r²SCAN+U run on LaCu4Ti2TaO12 [P-1] finished: mass density = 6.71 g/cm3
DFT-r2SCAN run on rhombohedral MgZrH4 [R-3m, No. 166] finished: mass density = 3.70 g/cm3, energy relative to competing phases = 22 meV atom⁻¹, cohesive energy = 3.23 eV/atom, Fermi-level density of states = 0.09 per eV per atom
DFT-r2SCAN run on trigonal CuNiTe2 [P-3m1, No. 164] finished: mass density = 8.08 g/cm3, cohesive energy = 3.34 eV/atom, Fermi-level density of states = 0.564 per eV per atom
DFT-r2SCAN run on tetragonal vanadium nitride (VN) [I4/mmm, No. 139] finished: mass density = 6.04 g/cm3, energy relative to competing phases = 132 meV atom⁻¹, cohesive energy = 5.95 eV/atom, Fermi-level density of states = 0.68 per eV per atom [measured: VN (cubic, Fm-3m): cohesive energy = 6.24 eV per atom (atomization enthalpy at 298 K, thermochemical cycle); VN (phase not stated): density = 6.13 g/cm³ (cubic)]
r²SCAN+U run on orthorhombic nickel gallate (NiGa2O4) [Imma, No. 74] finished: mass density = 6.16 g/cm3, energy relative to competing phases = 6 meV atom⁻¹
DFT-r2SCAN run on monoclinic PbGdFeTiO6 [Pc, No. 7] finished: mass density = 7.88 g/cm3, energy relative to competing phases = 51 meV atom⁻¹, cohesive energy = 5.92 eV/atom
DFT-r2SCAN run on tetragonal TiWSi4 [P4/mmm, No. 123] finished: mass density = 6.96 g/cm3, energy relative to competing phases = 91 meV atom⁻¹, cohesive energy = 5.56 eV/atom, Fermi-level density of states = 0.29 per eV per atom
DFT-r2SCAN run on rhombohedral LiTa2Co2CuAl2 [R3m, No. 160] finished: mass density = 9.61 g/cm3, cohesive energy = 5.02 eV/atom
r²SCAN+U run on hexagonal Au3Cr7O12 [P6_3/mcm, No. 193] finished: mass density = 7.75 g/cm3
DFT-r2SCAN run on Ca2LuCu2Si2S [R-3m] finished: mass density = 4.90 g/cm3, energy relative to competing phases = 7 meV atom⁻¹, cohesive energy = 4.60 eV/atom, Fermi-level density of states = 0.17 per eV per atom
DFT-r2SCAN run on Fe2CoNi [P4/mmm] finished: mass density = 8.31 g/cm3, energy relative to competing phases = 75 meV atom⁻¹, cohesive energy = 4.77 eV/atom, Fermi-level density of states = 1.07 per eV per atom
r²SCAN+rVV10 run on hexagonal Mg2TaN2 [P6_3/mmc, No. 194] finished: mass density = 6.88 g/cm3, energy relative to competing phases = 99 meV atom⁻¹, cohesive energy = 5.36 eV/atom, Fermi-level density of states = 0.26 per eV per atom
r²SCAN+rVV10 run on orthorhombic Be3SiS5 [C222_1, No. 20] finished: mass density = 2.45 g/cm3, energy relative to competing phases = 30 meV atom⁻¹, cohesive energy = 4.59 eV/atom
r²SCAN+U run on monoclinic Ni3Mo2O6 [C2/m, No. 12] finished: mass density = 6.56 g/cm3, energy relative to competing phases = 94 meV atom⁻¹
DFT-r2SCAN run on tetragonal MoTc4AlSi2 [I4/mcm, No. 140] finished: mass density = 8.64 g/cm3, cohesive energy = 5.80 eV/atom, Fermi-level density of states = 0.808 per eV per atom
DFT-r2SCAN run on orthorhombic thallium(I) chloride (TlCl) [Cmmm, No. 65] finished: mass density = 6.34 g/cm3, energy relative to competing phases = 13 meV atom⁻¹ [measured: TlCl (cubic, Pm-3m): density = 7 g/cm³ (293 K)]
DFT-r2SCAN run on Cs4NiPdBiP3 [Amm2] finished: mass density = 4.91 g/cm3, energy relative to competing phases = 39 meV atom⁻¹, cohesive energy = 2.97 eV/atom
DFT-r2SCAN run on rhombohedral ScZr4Os5 [R-3m, No. 166] finished: mass density = 13.05 g/cm3, energy relative to competing phases = -1 meV atom⁻¹, cohesive energy = 7.36 eV/atom, Fermi-level density of states = 0.20 per eV per atom
DFT-r2SCAN run on Y4Mg3In14Sn3N24 [P3] finished: mass density = 6.28 g/cm3, energy relative to competing phases = 81 meV atom⁻¹, cohesive energy = 4.18 eV/atom, Fermi-level density of states = 0.03 per eV per atom
DFT-r2SCAN run on SnSiO4 [I41/amd] finished: mass density = 5.52 g/cm3, energy relative to competing phases = 147 meV atom⁻¹, cohesive energy = 5.51 eV/atom
DFT-r2SCAN run on Li2MgTiO4 [Pc] finished: mass density = 2.79 g/cm3, energy relative to competing phases = 50 meV atom⁻¹, cohesive energy = 5.46 eV/atom
DFT-r2SCAN run on MgCu3H [Pm-3m] finished: mass density = 6.58 g/cm3, energy relative to competing phases = 197 meV atom⁻¹, cohesive energy = 3.07 eV/atom, Fermi-level density of states = 0.22 per eV per atom
r²SCAN+U run on HoCuO3 [Pnma] finished: mass density = 8.63 g/cm3, energy relative to competing phases = 59 meV atom⁻¹
r²SCAN+U run on triclinic Fe23O25 [P-1, No. 2] finished: mass density = 5.63 g/cm3, energy relative to competing phases = 46 meV atom⁻¹ [measured: Fe0.92O (alloy, wustite, NaCl type, Fm-3m): density = 5.624 g/cm³]